First-principles data

- GaNiO3 (space group P6_3/mmc), +1% biaxial strain in the (11-20) plane, other dimensions held: DFT-HSE06 maximum atom-resolved spin moment 1.113 Bohr magnetons, strain energy Es -35.21 meV/atom, average in-plane stress (σxx + σyy)/2 (tensile > 0) 1.284 GPa
- Cu3AsTe4 (space group I-42m): PET-OMat-S (machine-learned potential) Voigt–Reuss–Hill shear modulus 15.53 GPa, Young's modulus (Voigt–Reuss–Hill average) 42.41 GPa, elastic constant C11 68.34 GPa, elastic constant C12 46.51 GPa, elastic constant C13 45.17 GPa, elastic constant C33 63.35 GPa
- Cr3Si-type PtTi3, +4.5% shear strain between [001] and [110]: EAM (force field) lowest zone-center optical phonon frequency (negative if imaginary) 64.29 cm^-1
- WNbGeC3 (space group P3m1): WC DOS within ~0.2 eV of EF 0.444 states/eV per atom